Simulation summary

Formula; Symmetry; System; Theory; Remark; Isotropic ¹⁷O hyperfine constant A_iso [MHz]; Anisotropic part b of the ¹⁷O hyperfine interaction (A∥ = a_iso + 2b) [MHz]; CQ(¹⁷O) [MHz]; Voronoi atomic spin population ρ [electrons]
o-HfO2; Pca21; zirconium at the hafnium position next to tantalum at the hafnium position, charge -1, spin 1, about C1 symmetry, nucleus: O with 2 Hf at 2.08 to 2.09 Å and 1 Ta at 2.12 Å, 2.12 Å from the atom with the most spin; PBEsol on HSE06 geometries; the electron may be partly the host's own; 3.48; 1.02; 1.93; 0.063